Computed values

HSE12 predicts that TiBi (P2₁3, #198) has a computed E_gap of 0.00 eV. LDA gives Y₄TiP₅ (I4/m, #87) a computed E_gap of 0.00 eV. SG4 predicts that CaSb (P63/mmc) (+4.5% biaxial strain in the (0001) plane) has a computed E_gap of 0.00 eV. r²SCAN+D3(BJ) gives C₁₀H₁₂N₂ (P2₁/c, #14) (at 1 GPa) a computed E_gap of 4.15 eV. HISS predicts that Sc₈AsP₃S₄ (R3̄m, #166) has a computed E_gap of 0.00 eV. r2SCAN predicts that Cs₄Li₃AgTi₂Te₈ (C2, #5) (+2% biaxial strain in the (001) plane, other dimensions held) has a computed E_gap of 1.60 eV. PBEsol+SOC predicts that PbSnMgSe₃ (I4mm, #107) has a computed E_gap of 0.21 eV. LDA (VWN) gives UPd₂Si₂ (I4/mmm, #139) (+1.2% biaxial strain in the (001) plane) a computed E_gap of 0.00 eV. Measurements on unstrained UPd2Si2 (ThCr2Si2 type, I4/mmm) find a band gap of 0 eV (a metal, no gap). HSE06 gives VCuSn2 (P4/mmm) (remark: not the ground state; doubtful) a computed E_gap of 0.00 eV. PBEsol gives Zr₂Ti₂Zn (Cmmm, #65) (on the lattice of Zr2Ti2Ag) a computed E_gap of 0.00 eV. HSE06+D3(BJ) predicts that C10H24P2O4 (C2/m) (+2% uniaxial strain along [001]) has a computed E_gap of 4.85 eV. HSEsol gives Ga₃AlNAs₃ (Pmm2, #25) a computed E_gap of 0.59 eV.